DFT results

cubic indium(III) nitride (space group F-43m), Rh dopant on an In site (Rh_In), 1 in every 16 substituted by PBEsol -> a-axis lattice constant 4.975 Å, average distance from the dopant site to its 4 nearest neighbors 1.975 Å, change in cell volume per atom -0.678 %
alpha-disodium dichromate by HSE06 -> a-axis lattice constant 7.100 Å, b 7.028 Å, c 7.486 Å